LAK on r2SCAN geometries run on amorphous In-Ga-O with In:Ga = 3:1, undefected (remark: such values missed their lab check; a learned potential made the glass) finished: mean size of the quadrupole coupling C_Q of ⁷¹Ga (highest of 8 quenched samples) = 18.4 MHz, scatter (1σ) of the mean size of the quadrupole coupling C_Q of ⁷¹Ga (over 8 quenched samples) = 1.3 MHz
r2SCAN with semicore states run on amorphous In-Ga oxide (In:Ga = 1:5), 60 Ga atoms, defect-free, quenched sample 4 (remark: such values missed their lab check; a learned potential made the glass) finished: mean size of the quadrupole coupling C_Q of ⁷¹Ga (over all) = 20.2 MHz, mean size of the quadrupole coupling C_Q of ⁷¹Ga (over the 36 bonded to 4 O) = 20.8 MHz, mean size of the quadrupole coupling C_Q of ⁷¹Ga (over the 23 bonded to 5 O) = 19.8 MHz
r2SCAN with semicore states run on amorphous In-Ga-O with In:Ga = 2:1, 24 Ga atoms, quenched sample no. 6, free of defects (remark: such values missed their lab check; a learned potential made the glass) finished: mean size of the quadrupole coupling C_Q of ⁷¹Ga (over all) = 18.1 MHz, mean size of the quadrupole coupling C_Q of ⁷¹Ga (over the 11 bonded to 4 O) = 20.2 MHz, mean size of the quadrupole coupling C_Q of ⁷¹Ga (over the 12 bonded to 5 O) = 16.3 MHz
LAK on r2SCAN geometries run on amorphous In-Ga-O with In:Ga = 1:1, 36 Ga atoms, quenched sample no. 8, free of defects (remark: such values missed their lab check; a learned potential made the glass) finished: mean size of the quadrupole coupling C_Q of ⁷¹Ga (over all) = 17.2 MHz, mean size of the quadrupole coupling C_Q of ⁷¹Ga (over the 20 bonded to 4 O) = 17.2 MHz, mean size of the quadrupole coupling C_Q of ⁷¹Ga (over the 16 bonded to 5 O) = 17.2 MHz